DFT results

Calculations on the F–Y complex (F_O–Y_Hf) in ferroelectric orthorhombic HfO2 (charge +1, spin 1/2, on the O site with 3 Hf at a mean 2.10 Å, about C1 symmetry, nucleus: Hf with 7 O at 2.03 to 2.28 Å, 4.54 Å from the atom with the most spin) with PBEsol on HSE06 geometries (remark: the electron may be partly the host's own) yield a spin density integrated over the atom's Voronoi cell of 0.000 electrons.